Calculated properties

| Crystal | Symmetry | Method | Transverse speed of sound in a polycrystal [km/s] | Elastic Debye temperature [K] |
|---|---|---|---|---|
| Hg2Mg7Se2Te8Zn | Cm | PET-OMat-S (machine-learned potential) | 1.708 | 177.9 |
| GaHfSb2Zr5 | Amm2 | PET-MAD-S 1.6 (machine-learned potential) | 2.474 | 293.5 |
| Y2ScAlO6 | P21/c | DFT-PBEsol | 4.402 | 654.7 |
| Li5CuO4 | P-1 | DFT-PBEsol | 3.742 | 600.5 |
| CuFe2Ti2Zr | I4mm | EAM (force field) | 2.708 | 369.8 |
| Sc6TeSe | Amm2 | DFT-HSE06 | 2.881 | 338.8 |
| Ag7CuRh | Imm2 | MACE-MPA-0 (machine-learned potential) | 1.810 | 235.9 |
| Hg3Se4Te4Zn5 | Cm | PET-OMAD-S+D3(BJ) (machine-learned potential) | 1.599 | 179.4 |
| Ti3Ag3Au | Cmcm | MACE-MPA-0 (machine-learned potential) | 1.946 | 252.4 |
| AlBi3Cs3Ga2H3 | R3 | SevenNet-l3i5 (machine-learned potential) | 1.134 | 117.8 |
| Co5Ni6Pt2Rh3 | C2 | SevenNet-0 (machine-learned potential) | 2.416 | 351.2 |
| Pd3SSeTl2 | R3m | PET-OMAD-S (machine-learned potential) | 1.440 | 178.3 |
| CaMg3N6Nb2 | P1 | SevenNet-0 (machine-learned potential) | 3.614 | 507.1 |
| GeHfO8Si2 | Cmm2 | DFT-PBEsol | 4.732 | 742.4 |
| BaCa3O12Ru4 | Pm | SevenNet-0 (machine-learned potential) | 2.929 | 425.6 |
| AlInPt2Ta2 | P-4m2 | DFT-r2SCAN | 2.510 | 312.0 |
| Al4Co8NbTa3 | Pm-3m | MACE-MPA-0 (machine-learned potential) | 2.677 | 382.5 |
| As3Ga7N3Sb | R3 | PET-OMAD-S (machine-learned potential) | 2.927 | 373.5 |
| Ba6Ge4In3Zn | C2 | PET-MAD-S 1.6 (machine-learned potential) | 1.942 | 199.2 |
| Ag3AlGa2S6 | P31m | PET-OMAD-S (machine-learned potential) | 2.257 | 287.3 |
| Bi3Mg2PSr4 | Cm | PET-OMat-S (machine-learned potential) | 1.927 | 195.9 |
| Ag2AlBr6Cl2Ga | P1 | PET-OMat-S (machine-learned potential) | 0.922 | 92.47 |
| Sc10SnSiSe8 | P4/m | PET-OMAD-S (machine-learned potential) | 2.951 | 358.8 |
| GeHf2Si3Ta4 | Amm2 | PET-MAD-S 1.6 (machine-learned potential) | 2.915 | 378.2 |